Simulation summary

compound; system; method; remark; net magnetic moment of the simulation cell (spin only) [μB]; largest local magnetic moment (spin contribution) [μB]
2H-MoTe2; Cu_Mo, on 1 of 8 sublattice sites; HISS; doubtful; 1; 1.154